Calculated properties

When the mean spectrum of 8 random O atoms in amorphous Ga-Zn oxide (Ga:Zn = 5:1) (defect-free, quenched sample 2, 1 eV broadening, energy scale calibrated to ZnO's measured peak) is calculated with r2SCAN with a full core hole (remark: such values missed their lab check; a learned potential made the glass), the oxygen K-edge XAS onset (0.25 Mb cross-section threshold) is 532.69 eV, the intensity-weighted mean energy of the O K-edge absorption (528–548 eV) is 538.85 eV and the energy position E_max of the only O K-edge XAS maximum is 534.7 eV.

We ran LAK with a full core hole on r2SCAN geometries on an O atom (of a hydroxyl; neighbours Ga at 1.90 Å (which has 4 O), Ga at 2.24 Å (5 O), Zn at 2.28 Å (4 O); H at 0.979 Å; 0.98 Å from the defect) at interstitial H (charge +1; as a hydroxyl; nearest metals Ga at 2.4 Å, Zn at 2.5 Å, Zn at 2.5 Å, Zn at 2.7 Å and Zn at 2.7 Å) in amorphous gallium-zinc oxide (1:2 Ga:Zn) (broadening of 1 eV, energy axis shifted so the ZnO peak matches experiment) (remark: such values missed their lab check; a learned potential made the glass; includes a lasting rearrangement of the glass) and found that its oxygen K-edge XAS onset (0.25 Mb cross-section threshold) is 533.85 eV, its intensity-weighted mean energy of the O K-edge absorption (528–548 eV) is 539.50 eV and its energy position E_max of the only O K-edge XAS maximum is 538.5 eV.

We ran r2SCAN with half a core hole on an O atom (neighbours Ga at 1.89 Å (which has 4 O), Zn at 1.95 Å (4 O), Zn at 2.12 Å (5 O), Zn at 2.17 Å (4 O)) in amorphous In-Ga-Zn oxide (In:Ga:Zn = 1:1:4) (defect-free, quenched sample 5, 1 eV broadening, energy scale calibrated to ZnO's measured peak) (remark: such values missed their lab check; a learned potential made the glass) and found that its oxygen K-edge XAS onset (0.25 Mb cross-section threshold) is 532.31 eV, its intensity-weighted mean energy of the O K-edge absorption (528–548 eV) is 538.79 eV and its energy position E_max of the only O K-edge XAS maximum is 537.0 eV.

We ran r2SCAN with half a core hole on an O atom (neighbours Ga at 1.89 Å (which has 4 O), Ga at 1.94 Å (4 O), Ga at 2.00 Å (6 O), Zn at 2.26 Å (5 O)) in amorphous In-Ga-Zn-O (In:Ga:Zn = 1:4:1) (defect-free quenched configuration #8, spectral broadening 1 eV, measured ZnO peak used as the energy calibration standard) (remark: such values missed their lab check; a learned potential made the glass) and found that its oxygen K-edge XAS onset (0.25 Mb cross-section threshold) is 532.98 eV, its intensity-weighted mean energy of the O K-edge absorption (528–548 eV) is 539.31 eV, its X-ray absorption peak energy Ep (O K edge, 1st of 3 peaks) is 534.7 eV, its E_peak (O K-edge XAS, 2nd of 3 peaks) is 539.6 eV and its O K-edge XANES peak position (peak 3 of 3) is 545.2 eV.

When an O atom (neighbours Ga at 1.84 Å (which has 4 O), In at 2.10 Å (5 O), In at 2.11 Å (5 O)) in amorphous indium-gallium oxide (2:1 In:Ga) (defect-free quenched configuration #8, spectral broadening 1 eV, measured ZnO peak used as the energy calibration standard) is calculated with LAK with a full core hole on r2SCAN geometries (remark: such values missed their lab check; a learned potential made the glass), the oxygen K-edge XAS onset (0.25 Mb cross-section threshold) is 532.12 eV, the intensity-weighted mean energy of the O K-edge absorption (528–548 eV) is 538.36 eV, the X-ray absorption peak energy Ep (O K edge, 1st of 3 peaks) is 533.9 eV, the E_peak (O K-edge XAS, 2nd of 3 peaks) is 535.3 eV and the O K-edge XANES peak position (peak 3 of 3) is 543.2 eV.

When an O atom (neighbours Zn at 1.99 Å (which has 4 O), In at 2.10 Å (5 O), In at 2.20 Å (5 O), In at 2.38 Å (5 O); 3.97 Å from the defect) at an O vacancy (charge +2; the missing O was bonded to 4 In; nearest metals In at 2.2 Å, In at 2.2 Å, In at 2.4 Å, In at 2.4 Å and In at 3.0 Å) in amorphous indium-zinc oxide (5:1 In:Zn) (broadening of 1 eV, energy axis shifted so the ZnO peak matches experiment) is calculated with r2SCAN with a full core hole (remark: such values missed their lab check; a learned potential made the glass), the oxygen K-edge XAS onset (0.25 Mb cross-section threshold) is 531.50 eV, the intensity-weighted mean energy of the O K-edge absorption (528–548 eV) is 538.14 eV, the X-ray absorption peak energy Ep (O K edge, 1st of 2 peaks) is 533.4 eV and the E_peak (O K-edge XAS, 2nd of 2 peaks) is 538.3 eV.

When the O atom (of those within 4 Å) whose 1s level changes most at an O vacancy (charge 0) in amorphous In-Ga-Zn-O (In:Ga:Zn = 10:1:1) is calculated with r2SCAN with half a core hole (remark: such values missed their lab check; a learned potential made the glass; some sites may ionize in a larger cell; some sites aren't minima in HSE06; some sites include a lasting rearrangement of the glass), the mean O K-edge absorption onset over the 8 sites bonded to 4 In (cross-section threshold 0.25 Mb, 1 eV broadening, calibrated to the measured ZnO peak) is 530.89 eV, the site-averaged O K-edge XANES centroid (26 sites, range 528–548 eV, broadening 1 eV, aligned to the experimental ZnO peak) is 538.31 eV, the lowest O K-edge XAS centroid among 26 sites (528–548 eV window, 1 eV broadening, aligned to the experimental peak of ZnO) is 537.89 eV, the O K-edge absorption centroid (528–548 eV, 1 eV broadening, calibrated to the measured ZnO peak, maximum over 26 sites) is 539.11 eV, the dispersion (1 s.d.) of oxygen K-edge X-ray absorption centroids across 26 sites is 0.30 eV and the spectral centroid Ec of the O K-edge absorption over 528–548 eV at 1 eV broadening, calibrated using the measured ZnO peak and averaged over the 4 sites with 2 In + 1 Ga coordination is 538.64 eV.

We ran LAK with a full core hole on r2SCAN geometries on an O atom (of a hydroxyl; neighbours Ga at 2.00 Å (which has 5 O), In at 2.19 Å (5 O), In at 2.40 Å (6 O); H at 0.986 Å; 0.99 Å from the defect) at interstitial H (charge +1; as a hydroxyl; nearest metals Ga at 2.5 Å, In at 2.6 Å, Ga at 2.6 Å, In at 2.7 Å and In at 2.9 Å) in amorphous indium-gallium oxide (1:2 In:Ga) (broadening of 1 eV, energy axis shifted so the ZnO peak matches experiment) (remark: such values missed their lab check; a learned potential made the glass) and found that its oxygen K-edge XAS onset (0.25 Mb cross-section threshold) is 533.75 eV, its intensity-weighted mean energy of the O K-edge absorption (528–548 eV) is 539.47 eV, its X-ray absorption peak energy Ep (O K edge, 1st of 2 peaks) is 535.2 eV and its E_peak (O K-edge XAS, 2nd of 2 peaks) is 537.7 eV.

We ran r2SCAN with half a core hole on an O atom (neighbours Ga at 1.82 Å (which has 4 O), Ga at 1.85 Å (4 O), Ga at 1.91 Å (4 O); 2.44 Å from the defect) at an O vacancy (charge +2; the missing O was bonded to 3 Ga; nearest metals Ga at 2.1 Å, Ga at 2.4 Å, Ga at 3.0 Å, Ga at 3.1 Å and Ga at 3.6 Å) in amorphous indium-gallium oxide (1:5 In:Ga) (broadening of 1 eV, energy axis shifted so the ZnO peak matches experiment) (remark: such values missed their lab check; a learned potential made the glass; includes a lasting rearrangement of the glass) and found that its oxygen K-edge XAS onset (0.25 Mb cross-section threshold) is 533.16 eV, its intensity-weighted mean energy of the O K-edge absorption (528–548 eV) is 539.38 eV, its X-ray absorption peak energy Ep (O K edge, 1st of 2 peaks) is 535.5 eV and its E_peak (O K-edge XAS, 2nd of 2 peaks) is 538.4 eV.

We ran r2SCAN with half a core hole on an O atom (neighbours Zn at 1.95 Å (which has 4 O), Zn at 2.01 Å (5 O), Zn at 2.04 Å (4 O), Zn at 2.07 Å (4 O)) in amorphous In-Ga-Zn-O (In:Ga:Zn = 5:1:6) (defect-free quenched configuration #5, spectral broadening 1 eV, measured ZnO peak used as the energy calibration standard) (remark: such values missed their lab check; a learned potential made the glass) and found that its oxygen K-edge XAS onset (0.25 Mb cross-section threshold) is 532.01 eV, its intensity-weighted mean energy of the O K-edge absorption (528–548 eV) is 538.41 eV, its X-ray absorption peak energy Ep (O K edge, 1st of 3 peaks) is 535.5 eV, its E_peak (O K-edge XAS, 2nd of 3 peaks) is 536.9 eV and its O K-edge XANES peak position (peak 3 of 3) is 545.9 eV.

We ran r2SCAN with a full core hole on an O atom (neighbours Zn at 2.06 Å (which has 4 O), In at 2.17 Å (5 O), In at 2.18 Å (6 O), In at 2.18 Å (5 O); 3.25 Å from the defect) at an O vacancy (charge 0; the missing O was bonded to 3 In and 1 Zn; nearest metals In at 1.6 Å, Zn at 1.8 Å, In at 2.0 Å, In at 2.9 Å and In at 3.7 Å) in amorphous indium-zinc oxide (2:1 In:Zn) (broadening of 1 eV, energy axis shifted so the ZnO peak matches experiment) (remark: such values missed their lab check; a learned potential made the glass; includes a lasting rearrangement of the glass) and found that its oxygen K-edge XAS onset (0.25 Mb cross-section threshold) is 531.47 eV, its intensity-weighted mean energy of the O K-edge absorption (528–548 eV) is 538.13 eV, its X-ray absorption peak energy Ep (O K edge, 1st of 2 peaks) is 534.5 eV and its E_peak (O K-edge XAS, 2nd of 2 peaks) is 538.3 eV.

We ran LAK with a full core hole on r2SCAN geometries on an O atom (neighbours Zn at 1.93 Å (which has 4 O), Zn at 1.98 Å (4 O), Zn at 1.99 Å (3 O), Zn at 2.23 Å (4 O); 3.94 Å from the defect) at an O vacancy (charge +2; the missing O was bonded to 4 Zn; nearest metals Zn at 2.0 Å, Zn at 2.2 Å, Zn at 2.6 Å, Zn at 2.9 Å and Zn at 3.3 Å) in amorphous Ga-Zn oxide (Ga:Zn = 1:5) (1 eV broadening, energy scale calibrated to ZnO's measured peak) (remark: such values missed their lab check; a learned potential made the glass) and found that its oxygen K-edge XAS onset (0.25 Mb cross-section threshold) is 531.56 eV, its intensity-weighted mean energy of the O K-edge absorption (528–548 eV) is 538.68 eV, its X-ray absorption peak energy Ep (O K edge, 1st of 6 peaks) is 532.8 eV, its E_peak (O K-edge XAS, 2nd of 6 peaks) is 535.8 eV, its O K-edge XANES peak position (peak 3 of 6) is 538.3 eV and its E_peak (O K-edge XAS, peak 4 of 6) is 541.3 eV.

When an O atom (neighbours Zn at 2.03 Å (which has 5 O), In at 2.09 Å (3 O), In at 2.11 Å (5 O), Zn at 2.14 Å (4 O); 2.93 Å from the defect) at an O vacancy (charge 0; the missing O was bonded to 3 In and 1 Zn; nearest metals In at 1.2 Å, Zn at 2.1 Å, In at 2.3 Å, In at 3.1 Å and In at 3.2 Å) in amorphous indium-zinc oxide (1:2 In:Zn) (broadening of 1 eV, energy axis shifted so the ZnO peak matches experiment) is calculated with r2SCAN with a full core hole (remark: such values missed their lab check; a learned potential made the glass; the structure isn't a minimum in HSE06), the oxygen K-edge XAS onset (0.25 Mb cross-section threshold) is 531.34 eV, the intensity-weighted mean energy of the O K-edge absorption (528–548 eV) is 538.61 eV, the X-ray absorption peak energy Ep (O K edge, 1st of 2 peaks) is 535.7 eV and the E_peak (O K-edge XAS, 2nd of 2 peaks) is 545.0 eV.

We ran LAK with a full core hole on r2SCAN geometries on an O atom (neighbours Zn at 1.92 Å (which has 4 O), Zn at 1.94 Å (4 O), Zn at 2.04 Å (4 O), Zn at 2.11 Å (5 O)) in amorphous In-Zn oxide (In:Zn = 1:5) (defect-free, quenched sample 5, 1 eV broadening, energy scale calibrated to ZnO's measured peak) (remark: such values missed their lab check; a learned potential made the glass) and found that its oxygen K-edge XAS onset (0.25 Mb cross-section threshold) is 531.88 eV, its intensity-weighted mean energy of the O K-edge absorption (528–548 eV) is 538.57 eV, its X-ray absorption peak energy Ep (O K edge, 1st of 2 peaks) is 534.0 eV and its E_peak (O K-edge XAS, 2nd of 2 peaks) is 545.8 eV.

We ran r2SCAN with a full core hole on the mean spectrum of 8 random O atoms in amorphous gallium-zinc oxide (1:1 Ga:Zn) (defect-free quenched configuration #5, spectral broadening 1 eV, measured ZnO peak used as the energy calibration standard) (remark: such values missed their lab check; a learned potential made the glass) and found that its oxygen K-edge XAS onset (0.25 Mb cross-section threshold) is 532.46 eV, its intensity-weighted mean energy of the O K-edge absorption (528–548 eV) is 538.77 eV and its energy position E_max of the only O K-edge XAS maximum is 535.3 eV.

We ran r2SCAN with a full core hole on an O atom (neighbours Ga at 1.84 Å (which has 4 O), Ga at 1.85 Å (4 O), Ga at 2.13 Å (5 O)) in amorphous Ga2O3 (defect-free, quenched sample 7, 1 eV broadening, energy scale calibrated to ZnO's measured peak) (remark: such values missed their lab check; a learned potential made the glass) and found that its oxygen K-edge XAS onset (0.25 Mb cross-section threshold) is 532.59 eV, its intensity-weighted mean energy of the O K-edge absorption (528–548 eV) is 538.80 eV, its X-ray absorption peak energy Ep (O K edge, 1st of 3 peaks) is 534.3 eV, its E_peak (O K-edge XAS, 2nd of 3 peaks) is 538.3 eV and its O K-edge XANES peak position (peak 3 of 3) is 543.7 eV.

We ran r2SCAN with half a core hole on an O atom (neighbours Zn at 1.96 Å (which has 4 O), Zn at 1.98 Å (4 O), In at 2.06 Å (5 O)) in amorphous InGaZnO4 of low density (5.53 g/cm³) (defect-free, quenched sample 5, 1 eV broadening, energy scale calibrated to ZnO's measured peak) (remark: such values missed their lab check; a learned potential made the glass) and found that its oxygen K-edge XAS onset (0.25 Mb cross-section threshold) is 530.56 eV, its intensity-weighted mean energy of the O K-edge absorption (528–548 eV) is 538.49 eV, its X-ray absorption peak energy Ep (O K edge, 1st of 3 peaks) is 534.2 eV, its E_peak (O K-edge XAS, 2nd of 3 peaks) is 535.6 eV and its O K-edge XANES peak position (peak 3 of 3) is 540.8 eV.

We ran LAK with a full core hole on r2SCAN geometries on an O atom (neighbours Ga at 1.90 Å (which has 4 O), Ga at 1.96 Å (6 O), In at 2.08 Å (5 O)) in amorphous indium-gallium oxide (3:1 In:Ga) (defect-free quenched configuration #7, spectral broadening 1 eV, measured ZnO peak used as the energy calibration standard) (remark: such values missed their lab check; a learned potential made the glass) and found that its oxygen K-edge XAS onset (0.25 Mb cross-section threshold) is 531.35 eV, its intensity-weighted mean energy of the O K-edge absorption (528–548 eV) is 538.56 eV, its X-ray absorption peak energy Ep (O K edge, 1st of 2 peaks) is 534.8 eV and its E_peak (O K-edge XAS, 2nd of 2 peaks) is 539.3 eV.

We ran r2SCAN with a full core hole on an O atom (neighbours Zn at 2.05 Å (which has 4 O), In at 2.15 Å (6 O), In at 2.17 Å (6 O), In at 2.20 Å (3 O); 3.39 Å from the defect) at an O vacancy (charge 0; the missing O was bonded to 1 In and 2 Ga; nearest metals In at 1.5 Å, Ga at 1.7 Å, Ga at 2.8 Å, Zn at 3.2 Å and Zn at 3.3 Å) in amorphous In-Ga-Zn-O (In:Ga:Zn = 2:1:1) (broadening of 1 eV, energy axis shifted so the ZnO peak matches experiment) (remark: such values missed their lab check; a learned potential made the glass) and found that its oxygen K-edge XAS onset (0.25 Mb cross-section threshold) is 531.56 eV, its intensity-weighted mean energy of the O K-edge absorption (528–548 eV) is 538.23 eV, its X-ray absorption peak energy Ep (O K edge, 1st of 4 peaks) is 533.8 eV, its E_peak (O K-edge XAS, 2nd of 4 peaks) is 537.2 eV, its O K-edge XANES peak position (peak 3 of 4) is 541.1 eV and its E_peak (O K-edge XAS, peak 4 of 4) is 546.4 eV.

When an O atom (neighbours Ga at 1.86 Å (which has 4 O), Ga at 1.92 Å (4 O), Ga at 1.95 Å (3 O); 2.98 Å from the defect) at an O vacancy (charge 0; the missing O was bonded to 2 Ga and 1 Zn; nearest metals Ga at 1.6 Å, Ga at 1.7 Å, Zn at 1.8 Å, Ga at 3.7 Å and Zn at 3.9 Å) in amorphous In-Ga-Zn-O (In:Ga:Zn = 1:3:2) (broadening of 1 eV, energy axis shifted so the ZnO peak matches experiment) is calculated with r2SCAN with a full core hole (remark: such values missed their lab check; a learned potential made the glass), the oxygen K-edge XAS onset (0.25 Mb cross-section threshold) is 532.46 eV, the intensity-weighted mean energy of the O K-edge absorption (528–548 eV) is 538.77 eV, the X-ray absorption peak energy Ep (O K edge, 1st of 3 peaks) is 534.7 eV, the E_peak (O K-edge XAS, 2nd of 3 peaks) is 537.7 eV and the O K-edge XANES peak position (peak 3 of 3) is 547.2 eV.

We ran LAK with a full core hole on r2SCAN geometries on an O atom (of a hydroxyl; neighbours In at 2.16 Å (which has 5 O), In at 2.36 Å (6 O); H at 0.976 Å; 0.98 Å from the defect) at interstitial H (charge +1; as a hydroxyl; nearest metals In at 2.6 Å, In at 2.6 Å, In at 3.0 Å, In at 3.4 Å and In at 3.4 Å) in amorphous indium-gallium oxide (1:1 In:Ga) (broadening of 1 eV, energy axis shifted so the ZnO peak matches experiment) (remark: such values missed their lab check; a learned potential made the glass) and found that its oxygen K-edge XAS onset (0.25 Mb cross-section threshold) is 533.02 eV, its intensity-weighted mean energy of the O K-edge absorption (528–548 eV) is 538.66 eV and its energy position E_max of the only O K-edge XAS maximum is 535.4 eV.

We ran LAK with a full core hole on r2SCAN geometries on an O atom (neighbours Ga at 1.85 Å (which has 4 O), Zn at 2.06 Å (3 O), In at 2.12 Å (5 O), Zn at 2.16 Å (4 O); 2.47 Å from the defect) at an O vacancy (charge 0; the missing O was bonded to 1 Ga and 2 Zn; nearest metals Ga at 1.4 Å, Zn at 1.5 Å, Zn at 2.1 Å, Zn at 3.1 Å and In at 3.5 Å) in amorphous In-Ga-Zn oxide (In:Ga:Zn = 2:1:3) (1 eV broadening, energy scale calibrated to ZnO's measured peak) (remark: such values missed their lab check; a learned potential made the glass) and found that its oxygen K-edge XAS onset (0.25 Mb cross-section threshold) is 531.82 eV, its intensity-weighted mean energy of the O K-edge absorption (528–548 eV) is 538.65 eV, its X-ray absorption peak energy Ep (O K edge, 1st of 3 peaks) is 534.8 eV, its E_peak (O K-edge XAS, 2nd of 3 peaks) is 537.5 eV and its O K-edge XANES peak position (peak 3 of 3) is 540.7 eV.

We ran r2SCAN with a full core hole on an O atom (neighbours Ga at 1.87 Å (which has 4 O), Zn at 1.93 Å (4 O), Zn at 2.00 Å (5 O), In at 2.38 Å (5 O)) in amorphous In-Ga-Zn-O (In:Ga:Zn = 2:3:1) (defect-free quenched configuration #4, spectral broadening 1 eV, measured ZnO peak used as the energy calibration standard) (remark: such values missed their lab check; a learned potential made the glass) and found that its oxygen K-edge XAS onset (0.25 Mb cross-section threshold) is 532.64 eV, its intensity-weighted mean energy of the O K-edge absorption (528–548 eV) is 538.62 eV, its X-ray absorption peak energy Ep (O K edge, 1st of 3 peaks) is 536.0 eV, its E_peak (O K-edge XAS, 2nd of 3 peaks) is 543.6 eV and its O K-edge XANES peak position (peak 3 of 3) is 545.7 eV.

When the mean spectrum of 8 random O atoms in amorphous In-Ga-Zn-O (In:Ga:Zn = 2:1:2) (defect-free quenched configuration #6, spectral broadening 1 eV, measured ZnO peak used as the energy calibration standard) is calculated with r2SCAN with a full core hole (remark: such values missed their lab check; a learned potential made the glass), the oxygen K-edge XAS onset (0.25 Mb cross-section threshold) is 531.66 eV, the intensity-weighted mean energy of the O K-edge absorption (528–548 eV) is 538.51 eV and the energy position E_max of the only O K-edge XAS maximum is 534.3 eV.